When H interstitial in amorphous In-Ga-O (In:Ga = 1:1) (180-atom model no. 7, E_F = E_CBM, chemical potential from ½H₂) is calculated with r2SCAN (remark: a learned potential made the glass; the activation energy is too high, to judge by measurements), the ΔE_f(min) + ΔE_m(long-range) for charge state +1 is 0.15 eV.

We ran HSE06 (relaxed in HSE06) on O-site vacancy in a low-density amorphous InGaZnO₄ model (5.24 g/cm³) (168-atom model no. 1, E_F = E_CBM, chemical potential from ½O₂) (remark: a learned potential made the glass; not checked against measurements; corrected for the glass's own relaxation) and found that its ΔE_f(min) + ΔE_m(long-range) for charge state +2 is 4.20 eV.

When oxygen vacancy in amorphous In–Ga–O (In:Ga = 1:2) (180-atom model no. 3, E_F = E_CBM, chemical potential from ½O₂) is calculated with HSE06 (remark: a learned potential made the glass; not checked against measurements), the ΔE_f(min) + ΔE_m(long-range) for charge state +2 is 3.67 eV.

When H interstitial in amorphous In-Zn-O (In:Zn = 1:3) (153-atom model no. 7, E_F = E_CBM, chemical potential from ½H₂) is calculated with HISS (remark: a learned potential made the glass; the activation energy is too high, to judge by measurements), the ΔE_f(min) + ΔE_m(long-range) for charge state +1 is 0.32 eV.